{"formula": "TaO2F", "sg": "Imma", "xc": "HSE06", "calculated bandgap energy [eV]": 4.09, "experiment": "TaO2F (Pm-3m): optical gap = 4.1 eV (powder, diffuse reflectance)"}
{"formula": "Hf5Zr", "sg": "P-62m", "xc": "r²SCAN", "K_0 [GPa]": 108}
{"formula": "Cu2CrTi3(PO4)6", "sg": "P1", "xc": "r²SCAN+U", "magnetisation μ_0M [T]": 0.053, "spin polarization ratio at the Fermi level [%]": 100}
{"formula": "Sc4RhAg2In", "sg": "R-3m", "xc": "r²SCAN", "d_NN(Sc–Rh) [Å]": 2.68, "d_NN(Sc–Ag) [Å]": 2.84, "d_NN(Sc–In) [Å]": 3.04}